First-principles data

Within PBEsol on HSE06 geometries, the model's 45 Ga atoms bonded to four N in the Al0.25Ga0.75N in a stack of Al2O3/Al0.25Ga0.75N(0001) (remark: atoms' shifts narrowly missed their lab check; one small model of the interface; the glass has partly ordered) is found to have an average Ga 2p binding-energy shift in the initial-state approximation, referenced to the mean of the gallium atoms inside the Al0.25Ga0.75N of 0.00 eV, a minimum gallium 2p binding energy shift excluding final-state effects, measured from the average line inside the Al0.25Ga0.75N of -0.19 eV and a maximum initial-state Ga 2p binding energy with the mean line inside the Al0.25Ga0.75N taken as zero of 0.19 eV.